r²SCAN predicts that CaMnCuAs$_{2}$ in I$\bar{4}$m2 has an average volume per atom of 19 Å³/atom.